Calculated properties

Ba2PrSbO6 in R-3, holes by r²SCAN + spin-orbit coupling → Seebeck coefficient α for a doping density of 1e+18/cm³ at 600 K 844 uV/K, Seebeck coefficient α for a doping density of 1e+19/cm³ at 600 K 645 uV/K, Seebeck coefficient α for a doping density of 1e+20/cm³ at 600 K 447 uV/K, Seebeck coefficient α for a doping density of 1e+21/cm³ at 600 K 249 uV/K
Au2P3 in C2/m, electrons as charge carriers by HSE06 + spin-orbit coupling → Seebeck coefficient α for a doping density of 1e+18/cm³ at 600 K -19 uV/K, Seebeck coefficient α for a doping density of 1e+19/cm³ at 600 K -42 uV/K, Seebeck coefficient α for a doping density of 1e+20/cm³ at 600 K -52 uV/K
rhombohedral B4C in R-3m, positive charge carriers (holes) by HSE06 + spin-orbit coupling → Seebeck coefficient α for a doping density of 1e+18/cm³ at 600 K 725 uV/K, Seebeck coefficient α for a doping density of 1e+19/cm³ at 600 K 527 uV/K, Seebeck coefficient α for a doping density of 1e+20/cm³ at 600 K 329 uV/K, Seebeck coefficient α for a doping density of 1e+21/cm³ at 600 K 136 uV/K
Cl2CsI in R-3m, positive charge carriers (holes) by r²SCAN + spin-orbit coupling → Seebeck coefficient α for a doping density of 1e+18/cm³ at 600 K 765 uV/K, Seebeck coefficient α for a doping density of 1e+19/cm³ at 600 K 566 uV/K, Seebeck coefficient α for a doping density of 1e+20/cm³ at 600 K 369 uV/K, Seebeck coefficient α for a doping density of 1e+21/cm³ at 600 K 173 uV/K